When the reaction Co(tmeda)Cl* → CoCl* + tmeda* on Si-terminated CoSi2(111) (tmeda: tetramethylethylenediamine) is calculated with harmonic transition-state theory on r²SCAN+rVV10//rev-vdW-DF2 (remark: the same calculation in rev-vdW-DF2 missed its lab check on barriers; only an estimate, as no saddle converged), the log10 of the forward rate constant in s⁻¹ (200 °C) is 9.0, the log10 of the forward rate constant in s⁻¹ (300 °C) is 9.7, the log10 of the forward rate constant in s⁻¹ (400 °C) is 10.1 and the log10 of the backward rate constant in s⁻¹ (300 °C, per site at unit coverages) is 8.3. We ran harmonic transition-state theory on rev-vdW-DF2 on the reaction Ru(C2H5)Cp(CO)2* → RuCp(CO)2* + C2H5* on Ru(0001) precovered with 7.5 H per nm² (1.59 nm² cell) (remark: this method missed its lab check on clean surfaces' barriers; may be too fast, as any rise to the separated fragments isn't counted) and found that its log10 of the forward rate constant in s⁻¹ (200 °C) is 7.6, its log10 of the forward rate constant in s⁻¹ (300 °C) is 8.5, its log10 of the forward rate constant in s⁻¹ (400 °C) is 9.2 and its log10 of the reaction probability per collision from the gas (300 °C, if the layer doesn't block it) is 0.0. When MoNF₅* → MoNF₄* + F* on the Mo/N-terminated β-Mo₂N(001) surface is calculated with harmonic transition-state theory on r²SCAN+rVV10//rev-vdW-DF2 (remark: the same calculation in rev-vdW-DF2 missed its lab check on barriers; may include the slab's own magnetism), the log10 of the forward rate constant in s⁻¹ (200 °C) is 6.9, the log10 of the forward rate constant in s⁻¹ (300 °C) is 8.0, the log10 of the forward rate constant in s⁻¹ (400 °C) is 8.8 and the log10 of the backward rate constant in s⁻¹ (300 °C, per site at unit coverages) is -3.3. When the reaction Ir(CH2CHCHCH2)(Cp)* + O* → Ir(Cp)* + CH2CHCHCH2O* on Ir(211) is calculated with harmonic transition-state theory on r²SCAN+rVV10//rev-vdW-DF2 (remark: the same calculation in rev-vdW-DF2 missed its lab check on barriers; the barrier may be far too high, as the path may not begin at the reactant's lowest pose; only an estimate, as no saddle converged), the log10 of the forward rate constant in s⁻¹ (200 °C, per site at unit coverages) is -11.8, the log10 of the forward rate constant in s⁻¹ (300 °C, per site at unit coverages) is -7.1, the log10 of the forward rate constant in s⁻¹ (400 °C, per site at unit coverages) is -3.9 and the log10 of the backward rate constant in s⁻¹ (300 °C, per site at unit coverages) is -15.7. We ran harmonic transition-state theory on r²SCAN+rVV10//rev-vdW-DF2 on the reaction C2H4* → 2 CH2* on Si-terminated ZrSi2(021) (axes c < a < b) (remark: the same calculation in rev-vdW-DF2 missed its lab check on barriers) and found that its log10 of the forward rate constant in s⁻¹ (200 °C) is 5.3, its log10 of the forward rate constant in s⁻¹ (300 °C) is 6.7, its log10 of the forward rate constant in s⁻¹ (400 °C) is 7.6, its log10 of the backward rate constant in s⁻¹ (300 °C, per site at unit coverages) is 4.1 and its log10 of the reaction probability per collision from the gas (300 °C) is 0.0. We ran harmonic transition-state theory on optB88-vdW//rev-vdW-DF2 on the reaction CH3C(C)CH3* → CH3C(C)CH2* + H* on Si-terminated Mo5Si3(110) (remark: the same calculation in rev-vdW-DF2 missed its lab check on barriers) and found that its log10 of the forward rate constant in s⁻¹ (200 °C) is 3.7, its log10 of the forward rate constant in s⁻¹ (300 °C) is 5.4, its log10 of the forward rate constant in s⁻¹ (400 °C) is 6.6 and its log10 of the backward rate constant in s⁻¹ (300 °C, per site at unit coverages) is 4.9. When the bond scission of adsorbed HCOOH that gives CHOH* and O* on nickel (111) is calculated with harmonic transition-state theory on r²SCAN+rVV10//rev-vdW-DF2 (remark: the same calculation in rev-vdW-DF2 missed its lab check on barriers), the log10 of the forward rate constant in s⁻¹ (200 °C) is 1.2, the log10 of the forward rate constant in s⁻¹ (300 °C) is 3.1, the log10 of the forward rate constant in s⁻¹ (400 °C) is 4.4, the log10 of the backward rate constant in s⁻¹ (300 °C, per site at unit coverages) is 3.6 and the log10 of the reaction probability per collision from the gas (300 °C) is -6.2. We ran harmonic transition-state theory on RPBE//rev-vdW-DF2 on the reaction Rh(cyclo[CH2CH2CHCHCH2CHCHCH])(Cp)* → Rh(Cp)* + cyclo[CH2CH2CHCHCH2CHCHCH]* on Rh(111) (remark: a bond is so stretched that an adsorbate may be little more than its pieces; close to its periodic image, so may depend on the cell's size; DFT didn't follow the whole path; the saddle is mainly another motion than the bond's breaking) and found that its log10 of the forward rate constant in s⁻¹ (200 °C) is -1.6, its log10 of the forward rate constant in s⁻¹ (300 °C) is 0.8 and its log10 of the forward rate constant in s⁻¹ (400 °C) is 2.5. We ran harmonic transition-state theory on rev-vdW-DF2 on CH₃CH(CH₂)CH₃ transfer from adsorbed Al(CH₃CH(CH₂)CH₃)2F to the Al-terminated Al₃Ta(110) surface to leave adsorbed Al(CH₃CH(CH₂)CH₃)F (remark: this method missed its lab check on barriers) and found that its log10 of the forward rate constant in s⁻¹ (200 °C) is 7.8, its log10 of the forward rate constant in s⁻¹ (300 °C) is 8.9, its log10 of the forward rate constant in s⁻¹ (400 °C) is 9.6, its log10 of the backward rate constant in s⁻¹ (300 °C, per site at unit coverages) is 10.0 and its log10 of the reaction probability per collision from the gas (300 °C) is 0.0. We ran harmonic transition-state theory on rev-vdW-DF2 on the bond scission of adsorbed CH₃CH₂I that gives C₂H₅* and I* on molybdenum (110) (remark: this method missed its lab check on barriers) and found that its log10 of the forward rate constant in s⁻¹ (200 °C) is 10.8, its log10 of the forward rate constant in s⁻¹ (300 °C) is 11.3, its log10 of the forward rate constant in s⁻¹ (400 °C) is 11.5, its log10 of the backward rate constant in s⁻¹ (300 °C, per site at unit coverages) is -6.2 and its log10 of the reaction probability per collision from the gas (300 °C) is 0.0. When MoCl₃(ads) → MoCl₂(ads) + Cl(ads) on Si-terminated tetragonal MoSi₂(112) is calculated with harmonic transition-state theory on RPBE//rev-vdW-DF2, the log10 of the forward rate constant in s⁻¹ (200 °C) is 10.2, the log10 of the forward rate constant in s⁻¹ (300 °C) is 10.6, the log10 of the forward rate constant in s⁻¹ (400 °C) is 10.8 and the log10 of the backward rate constant in s⁻¹ (300 °C, per site at unit coverages) is 5.0. When dissociation of adsorbed CH into C and H adatoms on the Al-terminated Al₃Ti(110) surface is calculated with harmonic transition-state theory on rev-vdW-DF2 (remark: this method missed its lab check on barriers), the log10 of the forward rate constant in s⁻¹ (200 °C) is 1.5, the log10 of the forward rate constant in s⁻¹ (300 °C) is 3.6, the log10 of the forward rate constant in s⁻¹ (400 °C) is 5.0 and the log10 of the backward rate constant in s⁻¹ (300 °C, per site at unit coverages) is 9.7. We ran harmonic transition-state theory on rev-vdW-DF2 on the reaction Al(iPr-amd)Cl2* → Al(iPr-amd)Cl* + Cl* on Al/Co-terminated CoAl(110) (iPr-amd: N,N'-diisopropylacetamidinate) (remark: this method missed its lab check on barriers; the program warned about an electronic state) and found that its log10 of the forward rate constant in s⁻¹ (200 °C) is 11.3, its log10 of the forward rate constant in s⁻¹ (300 °C) is 11.5, its log10 of the forward rate constant in s⁻¹ (400 °C) is 11.7 and its log10 of the backward rate constant in s⁻¹ (300 °C, per site at unit coverages) is 4.0. When the reaction CoCp2* → Co(cyclo[CCHCHCHCH])(Cp)* + H* on Co/Si-terminated CoSi(100) is calculated with harmonic transition-state theory on rev-vdW-DF2 (remark: this method missed its lab check on barriers), the log10 of the forward rate constant in s⁻¹ (200 °C) is 11.4, the log10 of the forward rate constant in s⁻¹ (300 °C) is 11.6, the log10 of the forward rate constant in s⁻¹ (400 °C) is 11.7, the log10 of the backward rate constant in s⁻¹ (300 °C, per site at unit coverages) is 1.1 and the log10 of the reaction probability per collision from the gas (300 °C) is 0.0. We ran harmonic transition-state theory on rev-vdW-DF2 on the reaction AlH(CH3)Cl* → Al(CH3)Cl* + H* on Al-terminated θ-CuAl2(001) (remark: this method missed its lab check on barriers) and found that its log10 of the forward rate constant in s⁻¹ (200 °C) is 8.0, its log10 of the forward rate constant in s⁻¹ (300 °C) is 8.9, its log10 of the forward rate constant in s⁻¹ (400 °C) is 9.6, its log10 of the backward rate constant in s⁻¹ (300 °C, per site at unit coverages) is 10.5 and its log10 of the reaction probability per collision from the gas (300 °C) is 0.0. We ran harmonic transition-state theory on r²SCAN+rVV10//rev-vdW-DF2 on dissociation of adsorbed SiF₂I₂ into adsorbed SiFI₂ and an adsorbed F atom on Si-terminated MnP-type RhSi(011) (axes b < a < c) (remark: the same calculation in rev-vdW-DF2 missed its lab check on barriers; the path may rise further; only an estimate, as no saddle converged; further bonds break past the saddle) and found that its log10 of the forward rate constant in s⁻¹ (200 °C) is 10.2, its log10 of the forward rate constant in s⁻¹ (300 °C) is 10.6, its log10 of the forward rate constant in s⁻¹ (400 °C) is 10.8, its log10 of the backward rate constant in s⁻¹ (300 °C, per site at unit coverages) is -2.2 and its log10 of the reaction probability per collision from the gas (300 °C) is -0.5. When the reaction CCCH2CHO* → CH2CHO* + C2* on W(110) is calculated with harmonic transition-state theory on RPBE//rev-vdW-DF2, the log10 of the forward rate constant in s⁻¹ (200 °C) is 7.3, the log10 of the forward rate constant in s⁻¹ (300 °C) is 8.3, the log10 of the forward rate constant in s⁻¹ (400 °C) is 9.0 and the log10 of the backward rate constant in s⁻¹ (300 °C, per site at unit coverages) is 3.9. When CH₂NC* → CH₂* + CN* on Ni-terminated δ-Ni₂Si(100) (b < a < c) is calculated with harmonic transition-state theory on RPBE//rev-vdW-DF2, the log10 of the forward rate constant in s⁻¹ (200 °C) is 4.5, the log10 of the forward rate constant in s⁻¹ (300 °C) is 6.0, the log10 of the forward rate constant in s⁻¹ (400 °C) is 7.0 and the log10 of the backward rate constant in s⁻¹ (300 °C, per site at unit coverages) is 3.0. We ran harmonic transition-state theory on optB88-vdW//rev-vdW-DF2 on the reaction cyclo[CH2CH2CH2CHCH]* → cyclo[CH2CH2CHCHCH]* + H* on Al/Sc-terminated Al3Sc(111) (remark: the same calculation in rev-vdW-DF2 missed its lab check on barriers) and found that its log10 of the forward rate constant in s⁻¹ (200 °C) is 7.6, its log10 of the forward rate constant in s⁻¹ (300 °C) is 8.6, its log10 of the forward rate constant in s⁻¹ (400 °C) is 9.3, its log10 of the backward rate constant in s⁻¹ (300 °C, per site at unit coverages) is 8.2 and its log10 of the reaction probability per collision from the gas (300 °C) is -1.9. We ran harmonic transition-state theory on rev-vdW-DF2 on the reaction Al(Me-amd)Cl2* → Al(Me-amd)Cl* + Cl* on Al/Ni-terminated NiAl(110) (Me-amd: N,N'-dimethylacetamidinate) (remark: this method missed its lab check on barriers; the saddle has no imaginary mode on a rigid slab; close to its periodic image, so may depend on the cell's size; DFT didn't follow the whole path) and found that its log10 of the forward rate constant in s⁻¹ (200 °C) is 11.2, its log10 of the forward rate constant in s⁻¹ (300 °C) is 11.8, its log10 of the forward rate constant in s⁻¹ (400 °C) is 12.1, its log10 of the backward rate constant in s⁻¹ (300 °C, per site at unit coverages) is 13.1 and its log10 of the reaction probability per collision from the gas (300 °C) is 0.0. We ran harmonic transition-state theory on RPBE//rev-vdW-DF2 on the reaction ScCpCl* → ScCl* + (Cp)* on Sc/Si-terminated ScSi(010) (axes c < a < b) (remark: the program warned about an electronic state; a much lower path may exist) and found that its log10 of the forward rate constant in s⁻¹ (200 °C) is -2.5, its log10 of the forward rate constant in s⁻¹ (300 °C) is 0.3, its log10 of the forward rate constant in s⁻¹ (400 °C) is 2.3 and its log10 of the backward rate constant in s⁻¹ (300 °C, per site at unit coverages) is 8.2. When the fragmentation of adsorbed SiF₃CH₃ into CH₃ and SiF₃ adspecies on Si-terminated TaSi₂(101̄2) is calculated with harmonic transition-state theory on rev-vdW-DF2 (remark: this method missed its lab check on barriers), the log10 of the forward rate constant in s⁻¹ (200 °C) is -6.1, the log10 of the forward rate constant in s⁻¹ (300 °C) is -3.2, the log10 of the forward rate constant in s⁻¹ (400 °C) is -1.1, the log10 of the backward rate constant in s⁻¹ (300 °C, per site at unit coverages) is -4.5 and the log10 of the reaction probability per collision from the gas (300 °C) is -16.1. When the bond scission of adsorbed CHCHO that gives C₂H₂* and O* on platinum (111) is calculated with harmonic transition-state theory on rev-vdW-DF2 (remark: this method missed its lab check on barriers), the log10 of the forward rate constant in s⁻¹ (200 °C) is -4.8, the log10 of the forward rate constant in s⁻¹ (300 °C) is -1.8, the log10 of the forward rate constant in s⁻¹ (400 °C) is 0.4 and the log10 of the backward rate constant in s⁻¹ (300 °C, per site at unit coverages) is 1.6. We ran harmonic transition-state theory on rev-vdW-DF2 on the reaction Ta(NH2)F* → Ta(NH)F* + H* on N-terminated ε-TaN(10-11) (remark: this method missed its lab check on barriers) and found that its log10 of the forward rate constant in s⁻¹ (200 °C) is 5.9, its log10 of the forward rate constant in s⁻¹ (300 °C) is 7.2, its log10 of the forward rate constant in s⁻¹ (400 °C) is 8.1 and its log10 of the backward rate constant in s⁻¹ (300 °C, per site at unit coverages) is -1.8.